DFT results

According to rVV10, a neutral Br vacancy in TaCl3Br (Immm) (30-atom cell) has a total spin magnetic moment of the cell of 1 μB and a max. atomic spin moment ms of 0.186 μB.

At the HSE06 level, a substitutional sulfur impurity at the nitrogen site (S_N) (next to 6 Ti) in HfN3Ti2 (No. 129) (1 out of 24) shows an electronic DOS in a window of about ±0.4 eV centered on the Fermi energy of 0.305 states/eV per atom.